Computed values

* La₃Rh₃Sn₂Sb (space group Amm2): r²SCAN (remark: doubtful: it includes the strain energy of another functional's geometry) ΔE_f -1.00 eV per atom
* ZrTi₂N₃ (space group Immm): PET-OMAD-S (machine-learned potential) ΔE_f -1.92 eV per atom
* InGaB₆N₄P₄ (space group Cm): GGA-PBEsol ΔE_f -0.13 eV per atom
* D022 TaAl3 (space group I4/mmm): LDA (remark: doubtful: it includes the strain energy of another functional's geometry) ΔE_f -0.33 eV per atom [experiment: formation enthalpy = -95.3 kJ/mol (298 K, Knudsen effusion mass spectrometry)]